DFT results

oxygen in-diffusion at Ru(0001), weakest-bound of 6 O adatoms per supercell (10.5 atoms/nm²), from its preferred subsurface site in the top 2.15 Å to its preferred site 2.15 to 4.3 Å below the surface, others still adsorbed
functional: rev-vdW-DF2
remark: not checked against measurements
effective barrier for the overall process, ZPE not included: 2.10 eV
barrier zero-point correction ΔZPE: -0.03 eV
attempt frequency ν0 (T = 300 °C): 8.5e+12 s⁻¹

bare monoclinic HfO2(-111), reaction MoF6 → MoF5* + F* (dissociative adsorption), 1.31 nm² cell
functional: r2SCAN+rVV10
remark: not checked against measurements
adsorption energy of the reactant before it reacts (negative values mean binding): -2.73 eV

amorphous In-Ga mixed oxide with a molar In-to-Ga ratio of 2:1, Ga atom (bonded to 5 O; 3.96 Å from the defect) at an O vacancy holding two H (charge 0; as two H on metals; the missing O was bonded to 2 In and 2 Ga; nearest metals In at 1.9 Å, Ga at 2.1 Å, In at 2.1 Å, Ga at 2.9 Å and Ga at 3.4 Å)
functional: HSE06 on r2SCAN geometries
remark: such values missed their lab check; a learned potential made the glass; includes a lasting rearrangement of the glass
C_Q (e²qQ/h) of ⁷¹Ga: -12.9 MHz

Si3H8(ads) → SiH3SiH2SiH2(ads) + H(ads) on Si-terminated tetragonal MoSi2(112), N(CH3)2-precovered at 4.0 nm⁻², slab cell with a surface area of 1.24 nm²
functional: RPBE//rev-vdW-DF2
remark: not checked against measurements
ΔE of reaction with adsorbates at infinite separation: 0.08 eV

Mo(110)-(2×1) with 0.5 ML of O in threefold hollow sites, N atom (in C4H10N; bonded to 2 C, and to 2 Mo of the surface) of reacted Hf(NEt2)4 (split into C12H30HfN3 (on O) and C4H10N (on Mo)), adsorbate coverage of 0.55 per nm²
functional: r2SCAN ΔSCF on r2SCAN+rVV10 geometries
remark: not checked against measurements; other products may be lower
core-level N 1s binding-energy shift (relative to N bonded to 2 C and Hf in gaseous Hf(NEt2)4, after adding the adsorbate-free surface's work function): 0.55 eV
initial-state part of the N 1s shift (relative to N bonded to 2 C and Hf in gaseous Hf(NEt2)4, after adding the adsorbate-free surface's work function): 2.87 eV
final-state (screening) part of the N 1s shift (relative to N bonded to 2 C and Hf in gaseous Hf(NEt2)4, after adding the adsorbate-free surface's work function): -2.32 eV

the gas-phase dissociation Si(NMe2)4⁺ → Si(NMe2)3 + NMe2⁺ (rearranged)
functional: ωB97M-V//ωB97X-D3(BJ)
remark: not checked against measurements
D(0 K): 2.79 eV

3C-SiC, Cu_Si center, spin state with total moment 2 μB for defect charge +1 and 3 μB for defect charge 0
functional: r2SCAN
remark: the spin is unsure; such barriers missed their lab check, and real ones can be far lower
classical barrier to hole trapping by the defect in charge state 0, from configuration-coordinate curves: 0.01 eV
Marcus barrier for valence-band hole capture by the 0 charge state: 0.01 eV

interstitial O near the a-HfO2/a-InGaZnO4 interface, distance 0.0 Å into a-HfO2 from interface 1, bonding: 2 O (q = +2), 1 Ga + 1 Hf + 1 Zn (q = -2)
functional: HSE06
remark: one site in one model; its depth differs with its charge
net spin magnetic moment in charge state +2: 0.00 μ_B
nearest-neighbor distance of the O atom, to O, charge state +2: 1.408 angstrom
IAO charge of the O atom, charge state +2: -0.02 e

an O vacancy with added 2 H near the interface of amorphous Al2O3 on ZnO(11-20), 0.5 Å into the ZnO from interface 1
functional: HISS
remark: one site in one model; the passivant doesn't stay bonded at the defect; a nearby site is lower; a lower state of another sort isn't counted; not checked against measurements
passivation reaction energy Er (products minus reactants) using H2 molecules as the reference, with the Fermi level halfway between the ZnO band edges: -2.28 eV

hexagonal La2O3 [P-3m1], Ge_La–Zr_La center, charge +2, atom: O with 1 Ge at 1.81 Å, 1 Zr at 2.20 Å and 2 La at 2.55 Å, 1.8 Å from the defect
functional: r2SCAN
ground-state q_Bader(O): -1.39 e
change in O Bader charge relative to the perfect crystal: -0.02 e

InP [F-43m], In on P's site at the P core of the 90° Shockley partial, Burgers vector 1/6⟨112⟩, line along ⟨110⟩, glide plane (111), core structure: glide set, with the double-period reconstruction, one defect per 16.7 Å of line
functional: dielectric-dependent r2SCAN hybrid on r2SCAN geometries
remark: the same calculation in r2SCAN missed its lab check in Si
Eb to the dislocation (Eb > 0 attractive), EF at midgap, q_core = 0, q_bulk = +1: 2.14 eV

bare Cu2O(111), reaction Cu* + ZrCl4(g) → [1 Zr in Cu's place, with 3 Cl adsorbed]* + CuCl(g) at a top Cu atom (originally bonded to 1 O), 1.24 nm² cell
functional: HSE06-D3(BJ)//r2SCAN+rVV10
remark: not checked against measurements; a state may be metastable
reaction energy for the conversion step: -2.16 eV

amorphous In-Zn oxide (In:Zn = 1:1), O atom (bonded to 2 In and 2 Zn at 1.93 to 2.20 Å) (the higher in coupling of 2 such), defect-free, quenched sample 7
functional: r2SCAN with semicore states
remark: such values missed their lab check; a learned potential made the glass
¹⁷O quadrupolar coupling constant C_Q: 1.34 MHz

P42/nmc ZrO2 containing 3.12 cation% Mg, compensating O vacancies on 1.56% and further uncompensated O vacancies on 1.56% of the O sites, fully relaxed, single Zr31MgO62 SQS
functional: r2SCAN+rVV10
remark: not checked against measurements
smallest pseudocubic lattice constant: 5.077 angstrom
middle pseudocubic lattice parameter: 5.077 angstrom
maximum pseudocubic lattice parameter: 5.183 angstrom

H-decorated C_Si near the interface of SiO2 on 4H-SiC(11-20), 0.9 Å from interface 1, 4H-SiC side
functional: r2SCAN
remark: one site in one model; not checked against measurements
ΔEr for passivation at EF = (Ec + Ev)/2 of 4H-SiC (atoms exchanged with H2 molecules, negative = exothermic): -0.25 eV

NH2NH on Me-amd-precovered Rh(111) (2.5 Me-amd/nm²), 1.57 nm² cell, Me-amd: N,N'-dimethylacetamidinate
functional: r2SCAN+rVV10//rev-vdW-DF2
remark: the same calculation in rev-vdW-DF2 missed its lab check on clean surfaces; the slab's lower magnetic state isn't used
formation energy referenced to gas-phase NH3 and H2: 0.67 eV